Simulation summary

formula	symmetry	system	functional	remark	result
Sn3Ge5	P3m1	+2% uniaxial strain along [1-100], other dimensions held	DFT (PBE)	-	strain-induced change in total energy 2.869 meV per atom; uniaxial tensile stress (negative in compression) 1.761 GPa
NbZr2O6	P-3m1	+1.2% biaxial strain in the (0001) plane	DFT (r2SCAN)	-	strain-induced change in total energy 2.695 meV per atom; average in-plane stress (tensile positive) 3.325 GPa
SnGe$_{3}$Se$_{3}$Te	Pm	under biaxial strain of -4.5% in the (001) plane, other dimensions fixed	rev-vdW-DF2	doubtful	strain-induced change in total energy 27.14 meV per atom
TaNb$_{3}$Co$_{8}$	P-4m2	-1% biaxial strain parallel to (001)	MACE-MPA-0 (machine-learned potential)	-	strain-induced change in total energy 2.294 meV per atom; average in-plane stress (tensile positive) -2.916 GPa
kesterite-type Cu$_{2}$ZnSnS$_{4}$	-	+1% biaxial strain parallel to (001)	DFT (r2SCAN)	-	strain-induced change in total energy 0.948 meV per atom; average in-plane stress (tensile positive) 0.797 GPa
h-BN	-	ε_[0001] = +1%, uniaxial	DFT-LDA	-	strain-induced change in total energy 0.030 meV per atom; uniaxial tensile stress (negative in compression) 0.276 GPa
Mg$_{7}$V	I4/mmm	-1.2% biaxial strain parallel to (110)	PET-OMat-S (machine-learned potential)	doubtful	strain-induced change in total energy 0.574 meV per atom; average in-plane stress (tensile positive) -0.454 GPa
CdHgZn$_{2}$Te$_{4}$	R3m	+2.25% biaxial strain parallel to (0001)	Stillinger-Weber (force field)	-	strain-induced change in total energy 8.645 meV per atom; average in-plane stress (tensile positive) 1.954 GPa
Ba$_{3}$Ti$_{2}$SnO$_{9}$	Pmm2	ε_[100] = -0.8%, uniaxial	DFT (PBE)	-	strain-induced change in total energy 0.616 meV per atom; uniaxial tensile stress (negative in compression) -1.662 GPa
HfO2	Pca21	+1.5% biaxial strain in the (001) plane	PET-OMAD-S (machine-learned potential)	-	strain-induced change in total energy 6.987 meV per atom; average in-plane stress (tensile positive) 6.632 GPa
MoSe2	-	sheet, -1.2% uniaxial strain in its plane, at right angles to a shortest lattice vector	Stillinger-Weber (force field)	-	strain-induced change in total energy 1.485 meV per atom; uniaxial membrane stress (negative in compression) -1.251 N/m
YAl$_{3}$O$_{6}$	C2/m	-3.6% biaxial strain parallel to (001)	PET-OMAD-S (machine-learned potential)	-	strain-induced change in total energy 32.67 meV per atom; average in-plane stress (tensile positive) -13.22 GPa
Fe$_{5}$Ni$_{3}$	Cmmm	+1.2% biaxial strain parallel to (100)	SevenNet-l3i5 (machine-learned potential)	-	strain-induced change in total energy 3.593 meV per atom; average in-plane stress (tensile positive) 4.273 GPa
anatase TiO$_{2}$	-	+1.6% biaxial strain parallel to (100)	GFN1-xTB (tight binding)	-	strain-induced change in total energy 1.745 meV per atom; average in-plane stress (tensile positive) 1.647 GPa
FeCo$_{4}$Ni	P3m1	+1% biaxial strain parallel to (0001)	SevenNet-0 (machine-learned potential)	-	strain-induced change in total energy 1.720 meV per atom; average in-plane stress (tensile positive) 2.556 GPa
Ga$_{3}$PSb$_{2}$	Imm2	-1.2% biaxial strain parallel to (010)	r²SCAN+rVV10	-	strain-induced change in total energy 3.494 meV per atom; average in-plane stress (tensile positive) -1.743 GPa
In2GaSb3	Cc	+1% biaxial strain in the (010) plane, other dimensions held	DFT (r2SCAN)	-	strain-induced change in total energy 2.068 meV per atom; average in-plane stress (tensile positive) 0.981 GPa
HgS	P6$_{3}$mc	ε_[11-20] = -2%, uniaxial	SevenNet-l3i5 (machine-learned potential)	-	strain-induced change in total energy 1.324 meV per atom; uniaxial tensile stress (negative in compression) -0.782 GPa
Ge$_{2}$SiN$_{4}$	Cc	sheared by +3.38% between the [010] and [001] axes	DFT (r2SCAN)	-	strain-induced change in total energy 4.164 meV per atom; stress in shear 3.675 GPa
C15 HfV$_{2}$	Fd-3m	+2% biaxial strain parallel to (001)	SevenNet-0 (machine-learned potential)	-	strain-induced change in total energy 3.393 meV per atom; average in-plane stress (tensile positive) 1.717 GPa
Co$_{3}$NiSi$_{8}$	Pm-3m	ε_[001] = +1.6%, uniaxial	GFN1-xTB (tight binding)	-	strain-induced change in total energy 0.252 meV per atom; uniaxial tensile stress (negative in compression) 0.365 GPa
Si2GeO6	C222	+1% biaxial strain in the (001) plane	DFT-LDA	-	strain-induced change in total energy 0.870 meV per atom; average in-plane stress (tensile positive) 1.120 GPa
CdHg$_{2}$SeTe$_{2}$	P3m1	sheared by +3.6% between the [1-100] and [11-20] axes	PET-OMAD-S+D3(BJ) (machine-learned potential)	-	strain-induced change in total energy 1.701 meV per atom; stress in shear 0.510 GPa
cubic SrF$_{2}$	-	-1% biaxial strain parallel to (110)	DFT-LDA	-	strain-induced change in total energy 1.892 meV per atom; average in-plane stress (tensile positive) -1.447 GPa